RuCoNiAl3 (P3m1, no. 156) by GGA-PBEsol → ρ0λ within the basal plane 13.00 10⁻¹⁶ Ω m², c-axis resistivity scaling figure of merit (ρ0λ) 14.34 10⁻¹⁶ Ω m², νH 0.282, vL (polycrystal) 6.899 km s⁻¹, transverse sound velocity vt of the polycrystalline aggregate 3.804 km s⁻¹, Debye temperature from elastic constants 550.0 K
YPdZnGe2 (I-4m2) by GGA-PBEsol → ρ0λ within the basal plane 20.50 10⁻¹⁶ Ω m², c-axis resistivity scaling figure of merit (ρ0λ) 25.29 10⁻¹⁶ Ω m², νH 0.297, vL (polycrystal) 4.857 km s⁻¹, transverse sound velocity vt of the polycrystalline aggregate 2.611 km s⁻¹, Debye temperature from elastic constants 333.9 K
MgCaPt2Al2 (P-3m1, no. 164) by GGA-PBEsol → ρ0λ within the basal plane 10.35 10⁻¹⁶ Ω m², c-axis resistivity scaling figure of merit (ρ0λ) 14.93 10⁻¹⁶ Ω m², νH 0.293, vL (polycrystal) 4.136 km s⁻¹, transverse sound velocity vt of the polycrystalline aggregate 2.239 km s⁻¹, Debye temperature from elastic constants 281.0 K
TaPtCu (P-6m2, no. 187) by r2SCAN meta-GGA → ρ0λ within the basal plane 10.76 10⁻¹⁶ Ω m², c-axis resistivity scaling figure of merit (ρ0λ) 6.289 10⁻¹⁶ Ω m²
NbAlN2 (P3m1, no. 156) by r2SCAN meta-GGA → ρ0λ within the basal plane 17.90 10⁻¹⁶ Ω m², c-axis resistivity scaling figure of merit (ρ0λ) 14.00 10⁻¹⁶ Ω m²
TaPt2Ni (I-4m2, no. 119) by r2SCAN meta-GGA → ρ0λ within the basal plane 16.68 10⁻¹⁶ Ω m², c-axis resistivity scaling figure of merit (ρ0λ) 13.62 10⁻¹⁶ Ω m²
LuAu2AgGa2 (P-3m1) by GGA-PBEsol → ρ0λ within the basal plane 10.83 10⁻¹⁶ Ω m², c-axis resistivity scaling figure of merit (ρ0λ) 9.712 10⁻¹⁶ Ω m², νH 0.359, vL (polycrystal) 3.513 km s⁻¹, transverse sound velocity vt of the polycrystalline aggregate 1.650 km s⁻¹, Debye temperature from elastic constants 211.3 K
YCuZnAl (R3m), on the lattice of CaCuZnAl by r2SCAN meta-GGA → ρ0λ within the basal plane 13.02 10⁻¹⁶ Ω m², c-axis resistivity scaling figure of merit (ρ0λ) 19.39 10⁻¹⁶ Ω m²
Nb4Mo (I4/m, no. 87) by GGA-PBEsol → ρ0λ within the basal plane 5.698 10⁻¹⁶ Ω m², c-axis resistivity scaling figure of merit (ρ0λ) 4.492 10⁻¹⁶ Ω m², νH 0.403, vL (polycrystal) 5.269 km s⁻¹, transverse sound velocity vt of the polycrystalline aggregate 2.124 km s⁻¹, Debye temperature from elastic constants 278.4 K
HfZn (P4/mmm), on the lattice of TiZn by GGA-PBEsol → ρ0λ within the basal plane 5.761 10⁻¹⁶ Ω m², c-axis resistivity scaling figure of merit (ρ0λ) 13.90 10⁻¹⁶ Ω m²
Pd (R-3m, no. 166) by r2SCAN meta-GGA → ρ0λ within the basal plane 3.992 10⁻¹⁶ Ω m², c-axis resistivity scaling figure of merit (ρ0λ) 8.054 10⁻¹⁶ Ω m², energy relative to fcc 21.26 meV/atom
Cd2Cu (I4/mmm) by r2SCAN meta-GGA → ρ0λ within the basal plane 10.02 10⁻¹⁶ Ω m², c-axis resistivity scaling figure of merit (ρ0λ) 9.561 10⁻¹⁶ Ω m²
SrCa2LiN (P4/mmm, no. 123) by GGA-PBEsol → ρ0λ within the basal plane 18.72 10⁻¹⁶ Ω m², c-axis resistivity scaling figure of merit (ρ0λ) 16.12 10⁻¹⁶ Ω m², νH 0.237, vL (polycrystal) 5.349 km s⁻¹, transverse sound velocity vt of the polycrystalline aggregate 3.142 km s⁻¹, Debye temperature from elastic constants 350.4 K
ZnZr (P-3m1, no. 164) by GGA-PBEsol → ρ0λ within the basal plane 9.984 10⁻¹⁶ Ω m², c-axis resistivity scaling figure of merit (ρ0λ) 16.11 10⁻¹⁶ Ω m²
IrIn2 (P4/mmm, no. 123) by r2SCAN meta-GGA → ρ0λ within the basal plane 17.40 10⁻¹⁶ Ω m², c-axis resistivity scaling figure of merit (ρ0λ) 15.30 10⁻¹⁶ Ω m²
SrZn2GaSi (I4mm, no. 107) by GGA-PBEsol → ρ0λ within the basal plane 16.38 10⁻¹⁶ Ω m², c-axis resistivity scaling figure of merit (ρ0λ) 28.05 10⁻¹⁶ Ω m², νH 0.203, vL (polycrystal) 4.929 km s⁻¹, transverse sound velocity vt of the polycrystalline aggregate 3.008 km s⁻¹, Debye temperature from elastic constants 371.1 K
LaLuPS (R3m, no. 160) by r2SCAN meta-GGA → ρ0λ within the basal plane 17.64 10⁻¹⁶ Ω m², c-axis resistivity scaling figure of merit (ρ0λ) 16.87 10⁻¹⁶ Ω m²
Y2Si (I4/mcm, no. 140) by GGA-PBEsol → ρ0λ within the basal plane 15.38 10⁻¹⁶ Ω m², c-axis resistivity scaling figure of merit (ρ0λ) 14.86 10⁻¹⁶ Ω m², νH 0.294, vL (polycrystal) 4.857 km s⁻¹, transverse sound velocity vt of the polycrystalline aggregate 2.624 km s⁻¹, Debye temperature from elastic constants 299.9 K
Pt5Zn (P4/mmm, no. 123) by GGA-PBEsol → ρ0λ within the basal plane 5.302 10⁻¹⁶ Ω m², c-axis resistivity scaling figure of merit (ρ0λ) 10.20 10⁻¹⁶ Ω m², νH 0.378, vL (polycrystal) 4.212 km s⁻¹, transverse sound velocity vt of the polycrystalline aggregate 1.866 km s⁻¹, Debye temperature from elastic constants 256.0 K
IrRh (R-3m, no. 166) by DFT-LDA → ρ0λ within the basal plane 3.453 10⁻¹⁶ Ω m², c-axis resistivity scaling figure of merit (ρ0λ) 3.777 10⁻¹⁶ Ω m²
LaAu2In2 (I4/mmm, no. 139) by GGA-PBEsol → ρ0λ within the basal plane 11.37 10⁻¹⁶ Ω m², c-axis resistivity scaling figure of merit (ρ0λ) 21.07 10⁻¹⁶ Ω m², νH 0.383, vL (polycrystal) 3.354 km s⁻¹, transverse sound velocity vt of the polycrystalline aggregate 1.459 km s⁻¹, Debye temperature from elastic constants 171.6 K
TaAgZn2 (P4mm), on the lattice of TaCuZn2 by r2SCAN meta-GGA → ρ0λ within the basal plane 10.45 10⁻¹⁶ Ω m², c-axis resistivity scaling figure of merit (ρ0λ) 19.37 10⁻¹⁶ Ω m²
fcc Ir, uniaxial ε_[111] = -2.25%, ε⊥ = 0 by MGGAC → ρ0λ within the basal plane 3.703 10⁻¹⁶ Ω m², c-axis resistivity scaling figure of merit (ρ0λ) 3.839 10⁻¹⁶ Ω m²
Ag2ZnIn (R3m, no. 160) by r2SCAN meta-GGA → ρ0λ within the basal plane 9.956 10⁻¹⁶ Ω m², c-axis resistivity scaling figure of merit (ρ0λ) 11.77 10⁻¹⁶ Ω m²
NbRh2Zn (P4/mmm, no. 123) by r2SCAN meta-GGA → ρ0λ within the basal plane 6.669 10⁻¹⁶ Ω m², c-axis resistivity scaling figure of merit (ρ0λ) 6.964 10⁻¹⁶ Ω m²
Rh2CuAl (P4/mmm, no. 123) by r2SCAN meta-GGA → ρ0λ within the basal plane 8.729 10⁻¹⁶ Ω m², c-axis resistivity scaling figure of merit (ρ0λ) 7.068 10⁻¹⁶ Ω m²
fcc Au, ε_[001] = -1.5%, uniaxial by r2SCAN meta-GGA → ρ0λ within the basal plane 8.475 10⁻¹⁶ Ω m², c-axis resistivity scaling figure of merit (ρ0λ) 8.585 10⁻¹⁶ Ω m²
SrAu2ZnSn (I-4m2, no. 119) by GGA-PBEsol → ρ0λ within the basal plane 11.23 10⁻¹⁶ Ω m², c-axis resistivity scaling figure of merit (ρ0λ) 18.35 10⁻¹⁶ Ω m², νH 0.396, vL (polycrystal) 3.108 km s⁻¹, transverse sound velocity vt of the polycrystalline aggregate 1.288 km s⁻¹, Debye temperature from elastic constants 153.4 K
Hf2Nb2In (I4/mmm, no. 139) by GGA-PBEsol → ρ0λ within the basal plane 7.617 10⁻¹⁶ Ω m², c-axis resistivity scaling figure of merit (ρ0λ) 43.66 10⁻¹⁶ Ω m², νH 0.316, vL (polycrystal) 4.290 km s⁻¹, transverse sound velocity vt of the polycrystalline aggregate 2.226 km s⁻¹, Debye temperature from elastic constants 274.6 K
SrZrAg2 (P4/mmm) by r2SCAN meta-GGA → ρ0λ within the basal plane 10.24 10⁻¹⁶ Ω m², c-axis resistivity scaling figure of merit (ρ0λ) 42.38 10⁻¹⁶ Ω m²
IrAlCu2 (P4mm, no. 99) by r2SCAN meta-GGA → ρ0λ within the basal plane 10.64 10⁻¹⁶ Ω m², c-axis resistivity scaling figure of merit (ρ0λ) 24.38 10⁻¹⁶ Ω m²
CaLa2Cu (P4mm) by r2SCAN meta-GGA → ρ0λ within the basal plane 17.18 10⁻¹⁶ Ω m², c-axis resistivity scaling figure of merit (ρ0λ) 24.88 10⁻¹⁶ Ω m²